First-principles data

Task: estimate the DFT-HSE06 result for Pt on C's site in C (space group Fd-3m) (charge +1, spin 1/2, about C3v symmetry, nucleus: C with 4 C at 1.50 to 1.56 Å and 1 Pt at 2.52 Å, 1.5 Å from the atom with the most spin, mean of 3 alike).
Answer: isotropic ¹³C hyperfine coupling a -18.7 MHz, axial ¹³C hyperfine coupling b (A∥ = a + 2b) 1.03 MHz, net spin on the atom (in its Voronoi cell) -0.001 electrons, net s spin on the atom (in its PAW sphere) -0.003 electrons and net p spin on the atom (in its PAW sphere) -0.011 electrons

Task: estimate the ωB97X-D3(BJ) result for gaseous Cu(C2H5)CpI (remark: a species has a lower, rearranged form).
Answer: dipole moment 4.28 D

Task: estimate the r²SCAN+rVV10 result for a Zr atom (bonded to 4 N, and to O of the surface) of intact adsorbed Zr(NMe2)4 on amorphous Al2O3 with 7.2 OH per nm² (coverage 0.45 per nm²) (remark: one small patch, and a learned potential made the glass; the surface is metastable, as it has a lower form; at best metastable, as a reacted form is lower).
Answer: shortest bond length Zr-N 2.04 Å, longest bond length Zr-N 2.32 Å, bond length Zr-O (to the surface) 2.55 Å and height above the adsorbate-free surface's top heavy atom 1.2 Å

Q: What does LAK on r²SCAN geometries give for an O atom (bonded to 1 In and 3 Ga; 3.88 Å from the defect) at an O vacancy (charge 0; the missing O was bonded to 1 In and 2 Ga; nearest metals Ga at 1.6 Å, In at 1.7 Å, Ga at 2.2 Å, Zn at 2.9 Å and In at 3.1 Å) in a-InGaZnO (In:Ga:Zn = 2:3:1) (remark: such values missed their lab check; a learned potential made the glass)?
A: The quadrupole coupling C_Q of ¹⁷O is -1.71 MHz.

Task: estimate the DFT-r2SCAN result for an O atom (bonded to 2 In, 1 Ga and 1 Zn; to 2 In and 1 Ga without the defect; 2.63 Å from the defect) at interstitial H (charge -1; as a hydroxyl; nearest metals Ga at 2.4 Å, Zn at 2.5 Å, Ga at 2.8 Å, In at 2.8 Å and Zn at 3.0 Å) in a-InGaZnO (In:Ga:Zn = 1:4:1) (remark: not checked against measurements; a learned potential made the glass; metals trap two of the electrons, and in HSE06 such forms are almost never as stable as charge +1; without the cell's charged background, about 0.2 eV higher per unit of positive charge; with the core hole its sign may differ).
Answer: initial-state O 1s binding-energy shift (relative to its element's mean in the defect-free film) -0.56 eV and initial-state O 1s binding-energy shift (relative to the same atom without the defect) -0.01 eV

Task: estimate the LAK on r²SCAN geometries result for a Zn atom (bonded to 4 O; 3.31 Å from the defect) at an O vacancy (charge 0; the missing O was bonded to 1 In, 2 Ga and 1 Zn; nearest metals In at 1.6 Å, Ga at 1.6 Å, Ga at 2.7 Å, Zn at 3.1 Å and Ga at 3.2 Å) in amorphous In-Ga-Zn oxide (In:Ga:Zn = 3:2:1) (remark: such values missed their lab check; a learned potential made the glass; the structure isn't a minimum in HSE06).
Answer: quadrupole coupling C_Q of ⁶⁷Zn 26.4 MHz

Task: estimate the rev-vdW-DF2 result for the reaction Ir(acac)(CO)2* → Ir(acac)(CO)* + CO* on Ir(211) precovered with 1.6 acac per nm² (1.82 nm² cell, acac: acetylacetonate) (remark: this method missed its lab check on clean surfaces' barriers; the layer rearranges into a higher form than its reference, and a lower one may exist; the layer has a lower arrangement that the search missed; the search may have missed a lower arrangement of the layer).
Answer: activation barrier from the adsorbed reactant 0.00 eV

Q: What does RPBE//rev-vdW-DF2 give for the surface step MoBr$_4$* + Si* → MoBr$_3$* + SiBr* on the Si-terminated Mo$_3$Si(110) surface carrying 8.9 preadsorbed Si per nm² (surface cell area 1.35 nm²) (remark: only an estimate, as no saddle converged)?
A: The energy of the transition state less that on the clean surface, both relative to the gas is 1.58 eV.

Task: estimate the rev-vdW-DF2 result for atomic hydrogen adsorbed on the Al-terminated (110) surface of Al$_3$Ti with 10.0 preadsorbed chlorine atoms per nm² (surface cell area 1.4 nm²) (remark: this method missed its lab check on clean surfaces; the surface itself rearranges; an adsorbed state may be short-lived; the layer has a lower arrangement that the search missed; may include a further rebuilding of the surface).
Answer: formation energy (against H2(g)) -0.43 eV and change in adsorption energy from the clean surface (positive if weaker) -0.28 eV

Q: What does PBEsol ΔSCF on r²SCAN+rVV10 geometries give for a surface Co atom (bonded to 7 Si, and to Br of the adsorbate; 0.5 Å below the adsorbate-free surface's top heavy atom; one of 2 alike) beside intact adsorbed TiBr4 on bare CoSi2(111), ending in a Si-Co-Si trilayer (coverage 0.91 per nm²) (remark: its lab check passed, but had no case like this; partly dissociated, with a bond stretched by over 18%; its calibration, in a metal, may not carry over; at best metastable, as a reacted form is lower)?
A: The core-level Co 2p3/2 binding energy (from the Fermi level, calibrated to one measured line) is 778.28 eV.

Task: estimate the DFT-r2SCAN result for Y at the Σ13 (320)[001] symmetric tilt grain boundary in fcc Cu (on the Cu site under the strongest compression, 1 solute/0.69 nm²) (remark: this method missed its lab check).
Answer: segregation energy from a substitutional site in bulk Cu (negative if bound) -0.34 eV

Task: estimate the DD-PBE0 on HSE06 geometries result for nitrogen substituting for oxygen adjacent to strontium substituting for hafnium in HZO (space group Pc) (polar orthorhombic phase, Hf and Zr in alternate (001) planes, charge 0, spin 1/2, on the O site with 2 Hf and 1 Zr at a mean 2.11 Å, about C1 symmetry, nucleus: O with 2 Zr at 2.06 to 2.18 Å and 1 Hf at 2.13 Å, 2.68 Å from the atom with the most spin).
Answer: isotropic ¹⁷O hyperfine coupling a -10.5 MHz, axial ¹⁷O hyperfine coupling b (A∥ = a + 2b) -4.93 MHz, quadrupole coupling eQVzz/h of ¹⁷O 2.27 MHz and net spin on the atom (in its Voronoi cell) 0.028 electrons

Task: estimate the DFT-r2SCAN result for interstitial oxygen near the interface of SiO$_2$ on Si$_3$N$_4$ (z = 1.4 Å into a-Si$_3$N$_4$ (z = 0 at interface 2), nearest bonded atoms 2 Si at q = +2 and 2 Si at q = -2) (remark: one site in one model; the glass itself may hold the carrier; includes a wider rearrangement of the stack; its depth differs with its charge; the same calculation in HSE06 missed its lab check).
Answer: transition level above valence band of amorphous Si3N4 (+1/0) 0.25 eV

Task: estimate the DFT-r2SCAN result for the N-for-O substitution in the near-interface region of an a-Al$_2$O$_3$/bixbyite In$_2$O$_3$(001) stack (located in bixbyite-type In$_2$O$_3$ at a distance of 7.2 Å from interface 1) (remark: one site in one model; shallow levels aren't counted; the defect moves or rebonds away from this site; a more oxidized form may be more stable).
Answer: stable charge with the Fermi level at the VBM of bixbyite In2O3 5 e

Task: estimate the rev-vdW-DF2 result for the band of the antisymmetric C-H stretch of CH3 bonded to Si (6 modes per cell) at the reacting site after the step N-H* + SiMe3(NMe2) → N-SiMe3* + HNMe2 on β-Si3N4(10-10) with 4.5 NH2 and 4.5 NH per nm² (1.3 nm² cell) (remark: not checked against measurements; the product may have lower forms).
Answer: infrared intensity (per cell, field normal to the surface) 23 km/mol

Task: estimate the r²SCAN ΔSCF result for a Ga atom (neighbours O at 1.80, 1.82 and 1.86 Å; H at 1.69 Å; nearest metal Ga at 3.15 Å; 1.69 Å from the defect) at an O vacancy with one H 3.2 Å away (charge -1; as H on metal; the missing O was bonded to 3 In and 1 Ga; the metals nearest to the vacant site are Zn at 1.4 Å, In at 1.8 Å, In at 2.3 Å, Ga at 3.0 Å and Ga at 3.5 Å) in low-density amorphous structure of InGaZnO$_4$ at 5.53 grams per cubic centimetre (remark: not checked against measurements; a learned potential made the glass; metals trap two of the electrons, and in HSE06 such forms are almost never as stable as charge +1; includes a lasting rearrangement of the glass; without the cell's charged background, about 0.2 eV higher per unit of positive charge).
Answer: core-level Ga 2p binding-energy shift (relative to its element's mean in the defect-free film) 0.07 eV

Task: estimate the HSE06 ΔSCF on r²SCAN geometries result for boron substituting for carbon adjacent to beryllium substituting for silicon in 4H-silicon carbide (space group P6$_3$mc) (4H polytype, charge -1, on the C site with 4 Si at 1.89 Å and the Si site with 4 C at 1.89 to 1.90 Å, atom: B with 3 Si at 1.92 Å and 1 Be at 2.49 Å, part of the defect) (remark: such values missed their lab check, which had only other elements).
Answer: core-level B 1s binding-energy shift (relative to B on Si's site at charge -1) -1.74 eV

Task: estimate the r²SCAN+rVV10 result for the band of the As-H stretch of AsH2 bonded to Si (the lower in wavenumber of 2 such; one mode per cell) at the reacting site after the step AsH3(g) → AsH2* + H* (at neighbouring atoms of two dimers in one row (bare Si and bare Ge)) on clean Si(001)-2×1 (2.4 nm² cell) (remark: not checked against measurements; the product may have lower forms).
Answer: infrared intensity (per cell, field normal to the surface) 0.6 km/mol

Q: What does rev-vdW-DF2 give for a single Fe adatom on a free monolayer of MoS2, with one top S in 16 missing (prior to any reaction with the substrate) (remark: the same calculation in r2SCAN+rVV10 missed its lab check)?
A: The binding energy against the free atom (positive if bound) is 3.75 eV.

Q: What does LC-ωPBE-D3(BJ)/SMD//B3LYP-D4 give for the bond-cleaving attack of F⁻ in water on the Ge–N bond of GeF$_3$-NH$_2$ (a model cluster for an oxidized Ge nitride surface) (3 extra explicit H2O, [etchant] = 1 M, associative pathway) (remark: this method missed its lab check; the change with temperature is unreliable)?
A: The log10 of the Eyring rate per bond in s⁻¹ (80 °C, 1 mol/L of etchant) is 1.8.

Q: What does TASK on r²SCAN geometries give for InSb (F-43m) with Ca on 3.12% of the In sites (4.5×10²⁰ cm⁻³) (periodic array of neutral dopants, at the undoped r2SCAN+rVV10 lattice, no spin-orbit coupling) (remark: not checked against measurements)?
A: The dopant scattering potential for holes (rms matrix element times cell volume, between states 0.48 Å⁻¹ apart and 0.25 eV from the band edge) is 53 eV Å³.

Q: What does RPBE//r²SCAN+rVV10 give for the removal of one surface atom as TiF4(g) on TiSi$_2$(C54)(001), rearranged from the bare surface, at 23.0 adsorbed F per nm² (1.57 nm² surface cell) (remark: not checked against measurements; a rebuilt layer, which a real surface needn't reach; an upper bound; r2SCAN+rVV10's magnetism here may be an artefact)?
A: The removal energy (at the easiest site found, with any ligands taken from the surface) is 1.32 eV.

Q: What does HSE06 on r²SCAN geometries give for Zn2SnO4 (P4122) with Sb on 12.5% of the Sn sites (1.5×10²¹ cm⁻³) (periodic array of neutral dopants, at the undoped r2SCAN lattice, no spin-orbit coupling) (remark: this method missed its lab check)?
A: The optical effective mass along c (undoped host with as many electrons in rigid bands) is 0.449 m_e and the optical effective mass perpendicular to c (undoped host with as many electrons in rigid bands) is 0.457 m_e.

Q: What does rev-vdW-DF2//r²SCAN+rVV10 give for the etch step (*O)SiF3 + CH3F(g) → *OCH3 + SiF4(g) (CH3F breaking the last Si-O back bond; once the site has reacted with 1 HF) on α-quartz SiO2(0001) with 9.7 geminal silanols per nm² (1.44 nm² cell) (remark: not checked against measurements)?
A: The adsorption energy before reaction (negative if bound) is -0.37 eV and the reaction energy (from the separated reactants to the separated products, at the best site found) is 0.07 eV.